{"formula": "amorphous HfO2 with 6.7×10¹⁴ F atoms/cm²", "case": "reaction HfBr2* + F* + HBr(g) → HfBr3* + HF(g) at a top Hf atom (originally bonded to 5 F and 1 O), 1.19 nm² surface cell", "xc": "ωB97M-V//r2SCAN+rVV10", "remark": "not checked against measurements; a state may be metastable; one patch of a glass that a learned potential made; the surface is metastable, as it has a lower form", "ΔE_rxn for the ligand-uptake step [eV]": 0.25}
{"formula": "surface site with coordination number 5 on α-AlF3(01-12)", "case": "reaction Al* + F* + HBr(g) → AlBr* + HF(g) at a top Al atom (originally bonded to 5 F), 1.92 nm² surface cell", "xc": "HSE06-D3(BJ)//r2SCAN+rVV10", "remark": "not checked against measurements; a state may be metastable", "ΔE_rxn for the ligand-uptake step [eV]": 0.96}
{"formula": "fluorinated (0001)-oriented alpha-phase Al2O3, fluorine areal density 15.3×10¹⁴ cm⁻²", "case": "reaction Al* + F* + CH3OH(g) → Al(OCH3)* + HF(g) at a top Al atom (originally bonded to 3 O and 3 F), 1.37 nm² surface cell", "xc": "ωB97M-V//r2SCAN+rVV10", "remark": "not checked against measurements", "ΔE_rxn for the ligand-uptake step [eV]": 0.08}